| compound | space group | case | method | dissolution energy of zirconium [eV] | zirconium solution energy E_sol at saturation [eV] | ΔV per Zr atom [Å3] |
|---|---|---|---|---|---|---|
| ordered TiGe0.25Si0.75 | P21/m | dilute solid solution of zirconium | r2SCAN | -1.46 | 0.56 | 6.4 |
| Hf3N | R-3c | dilute solid solution of zirconium | r2SCAN | -0.04 | 0.07 | 1.2 |
| A15 niobium-germanium | Pm-3n | dilute solid solution of zirconium | r2SCAN | -0.44 | 0.35 | 7.0 |
| Ti5N2 | C2/c | dilute solid solution of zirconium | r2SCAN | 0.19 | 0.24 | 5.2 |